{"formula": "AlP (aluminum phosphide)", "sg": "F-43m", "case": "stretched along [111], otherwise unconstrained", "xc": "r²SCAN", "shortest Al–P bond length at peak stress among bonds present in the unstrained crystal [Å]": 2.38, "length of the longest original Al–P bond at the stress maximum [Å]": 2.78}
{"formula": "a-Al2O3-coated a-InGaZnO4", "case": "In atom (bonded to 4 O at 2.11 to 2.21 Å; 2.6 Å from the defect's centre; 0.4 Å into the amorphous Al2O3 from the interface) at an O vacancy with added 2 F (charge 0; 2.3 Å into the amorphous Al2O3 from the interface) in a stack", "xc": "HSE06", "remark": "one small model of the interface", "IAO-derived net atomic charge q(In) in the ground state [e]": 1.31}
{"formula": "Ga on Si's site near the interface of SiO2 on the polar faces of Al0.25Ga0.75N", "case": "5.8 Å into the amorphous SiO2 from interface 2, the N face, (000-1), of Al0.25Ga0.75N against SiO2, at a site bonded to 4 O", "xc": "HSE06", "remark": "one site in one model", "spin-only total magnetic moment of the supercell, charge state +1 [μ_B]": 0.00, "length of the shortest bond formed by the Ga atom, with O, charge state +1 [Å]": 1.741, "Q(Ga) from IAO analysis, charge state +1 [e]": 1.32}
{"formula": "HCN adsorbate on Rh(100)", "xc": "RPBE//rev-vdW-DF2", "remark": "the same calculation in rev-vdW-DF2 missed its lab check on binding energies", "ΔG_ads (harmonic approximation, 200 °C, 10 Pa) [eV]": -0.15, "ΔG_ads (harmonic approximation, 300 °C, 10 Pa) [eV]": 0.10, "ΔG_ads (harmonic approximation, 400 °C, 10 Pa) [eV]": 0.36}
{"formula": "Si2CN4 (silicon carbodiimide nitride)", "sg": "Aea2", "case": "Au_Si center, atoms exchanged with reservoirs of the pure elements", "xc": "rev-vdW-DF2 with HSE06 band edges", "remark": "not converged with the cell's size; not checked against measurements", "formation energy with the Fermi level at midgap [eV]": 7.60, "stable charge state q at midgap EF [e]": -2}
{"formula": "gas-phase dissociation YCl3(OMe2) → YCl3 + Me2O", "xc": "CCSD(T)//ωB97X-D3(BJ)", "remark": "not checked against measurements", "dissociation energy at 0 K [eV]": 1.50}
{"formula": "Fe (iron)", "sg": "Im-3m", "case": "cleavage fracture on a (100) plane decorated with Si_Fe substitutional defects, silicon sheet concentration 3.22/nm², equivalent to 1 in every 4 primitive planar cells, neutral supercell, split at an interlayer distance of 1.39 Å", "xc": "PBEsol", "cohesive stress at a rigid separation of 0.25 Å [GPa]": 27.4, "cohesive stress at a rigid separation of 0.45 Å [GPa]": 37.0, "cohesive stress at a rigid separation of 0.65 Å [GPa]": 39.2, "cohesive stress at a rigid separation of 0.9 Å [GPa]": 35.0, "cohesive stress at a rigid separation of 1.4 Å [GPa]": 20.1, "cohesive stress at a rigid separation of 2.2 Å [GPa]": 8.88}
{"formula": "Ni3Si", "sg": "Pm-3m", "case": "P migration by the interstitial mechanism, on the way P takes a site of Ni and pushes that atom out", "xc": "r²SCAN+rVV10 on rescaled r²SCAN geometries", "remark": "not checked against measurements; the small cell strains the interstitial, raising its energy; the small cell strains the saddle, raising its energy; one hop wasn't confirmed by a DFT saddle, so a barrier may be higher", "migration barrier for 3D diffusion without ZPE correction [eV]": 0.56, "migration energy Em for three-dimensional diffusion including r2SCAN ZPE [eV]": 0.54}
{"formula": "β-gallium oxide", "sg": "C2/m", "case": "nearest-neighbor S_O–C_O pair, charge +1, spin 1/2, on the O site with 3 Ga at a mean 1.91 Å and the O site with 3 Ga at a mean 1.91 Å, about C1 symmetry, nucleus: Ga with 3 O at 1.82 to 1.88 Å and 1 C at 1.94 Å, 1.94 Å from the atom with the most spin", "xc": "DD-PBE0 on HSE06 geometries", "remark": "this charge is never the stable one", "CQ(⁶⁹Ga) [MHz]": -31.5, "Voronoi spin population of the atom [electrons]": 0.009}
{"formula": "AlAs:Se (F-43m, N_Se = 6.8×10²⁰ cm⁻³, 3.12% of As sites)", "case": "periodic dopants in charge state q = 0, undoped lattice parameters from r2SCAN, w/o SOC", "xc": "LAK on r²SCAN geometries", "remark": "the same calculation in HSE06 missed its lab check", "calculated band-gap change ΔEg for jellium electron doping of the pure host to the same carrier concentration [eV]": -0.002, "optical effective mass m*_opt of the dopant-free host with as many extra electrons and a uniform neutralizing background [m0]": 0.433, "unscreened plasma energy ħω_p of the undoped host at the same electron density in jellium [eV]": 1.48}
{"formula": "bixbyite indium oxide", "case": "nearest-neighbor F_i–Ga_In pair, charge 0, spin 1/2, on the In site with 6 O at a mean 2.18 Å, about C1 symmetry, nucleus: In with 6 O at 2.13 to 2.24 Å, 3.47 Å from the atom with the most spin", "xc": "HSE06", "remark": "the isotropic part lacks core polarization", "principal ¹¹⁵In hyperfine coupling constant of smallest magnitude [MHz]": -16.4, "intermediate-magnitude principal value of the ¹¹⁵In hyperfine tensor [MHz]": -17.2, "largest-magnitude principal value of the ¹¹⁵In hyperfine tensor [MHz]": -18.4}
{"formula": "bare Ni(111) surface", "case": "ordered monolayer of the thiol C11H24OS (R-SH → RS* + ½ H2, R = 11-hydroxyundecyl), 4.81 molecules per square nanometre, with 1 in the computational cell", "xc": "rev-vdW-DF2", "remark": "this kind of calculation missed its lab check; such changes were mostly too negative", "ΔΦ [eV]": -2.65}
{"formula": "amorphous HfO2 on monolayer WS2", "case": "O atom (bonded to 1 O at 1.44 Å and 3 Hf at 2.30 to 2.32 Å; 1.4 Å from the defect's centre; 3.2 Å into the amorphous HfO2 from the interface) at an O dangling bond (backed by one Hf) (charge +1; 2.5 Å into the amorphous HfO2 from the interface) in a stack", "xc": "r²SCAN ΔSCF on HSE06+D3(BJ) geometries", "remark": "atoms' shifts narrowly missed their lab check; one small model of the interface; atoms move off their sites", "O 1s BE shift vs. the same atom without the defect [eV]": 3.04}
{"formula": "reconstructed C54 TiSi2(001) slab with 3.8 N per nm² adsorbed", "case": "1.57 nm² supercell", "xc": "rev-vdW-DF2//r²SCAN+rVV10", "remark": "a rebuilt layer, which a real surface needn't reach", "electronic work function [eV]": 4.71, "work function shift with respect to the unmodified surface [eV]": 0.13}
{"formula": "ferroelectric Pca2_1 ZrO2(001) film sandwiched between W(110) electrodes under short-circuit conditions", "case": "8 cation planes thick, bcc W strained to fit the film, abrupt single-domain model, polarization counted from cubic fluorite, with 1/2 O removed and 1/2 N added for each outermost cation at its top interface, polarized away from the top interface", "xc": "r²SCAN+rVV10", "remark": "not checked against measurements", "polarization along the film normal for the mid-film structure at zero electric field, with respect to cubic fluorite [μC/cm2]": 58.5, "electric displacement field at the center of the film [μC/cm2]": 59.7, "out-of-plane strain at the film center relative to bulk with the same in-plane lattice parameters [%]": -0.3, "avg. out-of-plane polar cation–anion offset (bulk) [Å]": 0.29}
{"formula": "monoclinic zirconia", "sg": "P2_1/c", "case": "nearest-neighbor V_O–Nb_Zr pair, charge 0, spin 1/2, on the O site with 4 Zr at a mean 2.21 Å, about C1 symmetry, nucleus: Nb with 6 O at 2.04 to 2.26 Å, part of the defect and with the most spin", "xc": "HSE06", "remark": "transition-metal guests' couplings missed their lab check; much of the isotropic part may be the PAW potential's error; the PAW potential put a test molecule's isotropic part far off; the orbital term is left out, and may be large", "A_iso(⁹³Nb) [MHz]": -170}
{"formula": "reconstructed, initially clean β-Si3N4(0001) surface with 5.3 adsorbed Cl atoms per nm²", "case": "1.50 nm² supercell", "xc": "RPBE//r²SCAN+rVV10", "remark": "a rebuilt layer, which a real surface needn't reach", "vacuum level offset between the modified and unmodified surfaces (modified minus unmodified), referenced to the bulk-like region of the slab [eV]": 0.47}
{"formula": "adsorbate-free α-quartz SiO2(0001) slab capped by siloxane linkages", "case": "reaction GaMe3 → GaMe2* + Me* (dissociative adsorption), cell area 1.44 nm²", "xc": "r²SCAN+rVV10", "remark": "another bond may react more easily; may be largely strain; charges from the smooth valence density", "adsorbed-product Bader charge summed over the atoms from the gas [e]": 0.15}
{"formula": "gas-phase dissociative electron attachment e⁻ + Co(CO)(NO)(NMe3) → Co(NO)(NMe3)⁻ (as loosely held pieces) + CO", "xc": "ωB97M-V//ωB97X-D3(BJ)", "remark": "not checked against measurements; spin-contaminated", "Eth (thermochemical, 0 K) [eV]": 1.37}
{"formula": "substitutional silicon at the Hf site in the 180° polarization domain wall lying on (010) in Pca2_1 HfO2", "case": "with the tetragonal pattern reversed and the polar layers in register, which is locally Pbca, at -2% biaxial strain across the polar axis, charge 0, defect at (0, 0, 0) of the non-polar parent's cell, one defect per 52 Å² of wall", "xc": "HSE06 on r²SCAN+rVV10 geometries", "remark": "not checked against measurements", "energy of attraction between the defect and the domain wall (negative if they repel) [eV]": 0.015, "magnitude of the defect energy difference between the two domains [eV]": 0.000}
{"formula": "HfZrO4 (HZO)", "sg": "Pc", "case": "nearest-neighbor Ta_Hf–Ga_Hf pair, polar orthorhombic phase, Hf and Zr in alternate (001) planes, charge 0, atom: Ga with 6 O at 1.94 to 2.26 Å, part of the defect", "xc": "PBEsol ΔSCF on r²SCAN geometries", "remark": "such values missed their lab check, which had only other elements", "ΔEB(Ga 2p) relative to Ga_Hf (q = -1) [eV]": 0.08}
{"formula": "first TS in the aqueous-phase, NH3-promoted hydrolysis of the Si-N bond of silicon nitride modeled as the cluster Si(NHSiH3)(NH2)2-NH2", "case": "3 further explicit waters, etchant at 1 mol/L, associative path; at this point: Si-O forms and H transfer", "xc": "B3LYP-D4/C-PCM", "Si–N(leaving group) distance [Å]": 1.764, "imag. freq. (abs. value) [cm⁻¹]": 745, "forming Si–O bond distance [Å]": 2.018, "∠(forming bond, bond to LG) [degrees]": 85}
{"formula": "O interstitial in 1:1:2 (In:Ga:Zn) amorphous In-Ga-Zn oxide", "case": "relative to (1/2)O2 with EF at the CB minimum, site whose relaxed q = 0 state is a peroxy group, bonds in Å: first O to Ga 1.93 and Zn 2.04, second O to Ga 1.89 and Zn 1.97", "xc": "HSE06 (relaxed in HSE06)", "remark": "a learned potential made the glass; not checked against measurements, and a related check on crystals missed; one site in one model; includes a lasting rearrangement of the glass", "E_form, charge state 0 [eV]": 1.02}
{"formula": "MgAl2O4 spinel", "sg": "Fd-3m", "case": "Mn on Mg's site, with the pure elements as reservoirs", "xc": "HSE06", "remark": "a hybrid suits this metal reservoir poorly; not checked against measurements", "formation energy with the Fermi level at midgap [eV]": 1.36, "stable charge state q at midgap EF [e]": 0.00, "E_f(q = +3, EF = E_VBM) [eV]": -1.99, "E_f(q = +2, EF = E_VBM) [eV]": -1.60, "E_f(q = +1, EF = E_VBM) [eV]": -0.68, "E_f(q = 0, EF = E_VBM) [eV]": 1.36}
{"formula": "BaZrO3 (perovskite, 8 f.u.) with In-for-Zr substitution (×2) and O vacancy (×1)", "case": "lowest-energy configuration found, zero stress, Pmm2, pseudocubic axes a ≤ b ≤ c", "xc": "LDA", "remark": "not checked against measurements; includes local shifts around the defects", "mean Zr polar displacement along the a axis [Å]": 0.023, "average Zr polar off-centering along b [Å]": 0.000, "average polar shift of Zr in the c direction [Å]": 0.000}
{"formula": "an extra Ga atom in amorphous Zn2SiO4", "case": "charge +3, mean over cells", "xc": "PBEsol on r²SCAN geometries", "remark": "not checked against measurements; a learned potential made the glass; a lower path may be missing", "overall barrier to travel 10 Å from the most stable position [eV]": 2.45}
{"formula": "α-tin monoxide", "sg": "P4/nmm", "case": "nearest-neighbor H_i–H_i pair, charge +2, C1 symmetry, atom: the defect's H with the shorter distance to its nearest O, with 1 O as neighbours", "xc": "r²SCAN", "remark": "the structure may be metastable in r2SCAN", "Einstein frequency along the stiffest axis (all other atoms fixed) [cm⁻¹]": 3282, "Einstein wavenumber along the intermediate principal axis (all other atoms fixed) [cm⁻¹]": 994, "single-atom vibrational frequency in the softest direction with all other atoms frozen [cm⁻¹]": 712}
{"formula": "isolated slab with 6 metal-atom layers built from bulk ferroelectric Pca21 HfO2 in the (100) orientation", "case": "Ps ∥ c, clean 1×2 surface supercell, 1 Be_Hf and 1 V_O per 51 Å² cell, placed in the central layers", "xc": "one-shot HSE06 on r²SCAN+rVV10 orbitals and geometries", "remark": "not checked against measurements; the doped film is only metastable; includes a rearrangement of a face", "solution energy per Be, taking up wurtzite BeO and giving off monoclinic HfO2 [eV per Be]": 2.010}
{"formula": "rock salt Al0.67Sc0.33N with C on 4.17% of the anion sites and O on 4.17% of the anion sites", "case": "no applied stress, one SQS realization with cell contents Al32Sc16C2N44O2", "xc": "LDA", "remark": "not checked against measurements", "cell length a [Å]": 4.185}
{"formula": "TiSi", "sg": "Pnma", "case": "free-standing 1.02 nm diameter [100] nanowire, 36 atoms per repeat, as Ti18Si18", "xc": "r²SCAN", "remark": "this method missed its lab check on elements' work functions; magnetic here, unlike the bulk, perhaps spuriously", "workfunction ϕ [eV]": 3.98}
{"formula": "Si0.5Ge0.5(100)(2×1) with one F per dimer atom", "case": "etch step (*Ge)2(*SiF)GeF + HF(g) → (*Ge)2GeF2 + *SiHF (HF breaking the Ge-Si dimer bond), 1.22 nm² supercell", "xc": "transition-state theory on ωB97M-V//r²SCAN+rVV10", "remark": "r2SCAN+rVV10 missed its lab check on barriers; one random arrangement of the alloy", "lg(k/s⁻¹) at 25 °C, reactant already adsorbed": -17.3, "lg(k/s⁻¹) at 250 °C, reactant already adsorbed": -4.4, "lg(k/s⁻¹) at 600 °C, reactant already adsorbed": 2.5}
{"formula": "transition state of the ligand-exchange reaction Ir(CH2CHCH2)(CO)3 + SiH3N(CH3)2 → Ir(N(CH3)2)(CO)3 + SiH3CH2CHCH2 in the gas phase", "case": "singlet reaction channel", "xc": "ωB97X-D3(BJ)", "unsigned imaginary frequency νi [cm⁻¹]": 265, "sum of Hirshfeld atomic charges Σq over the fragment from reactant 1 [e]": 0.04}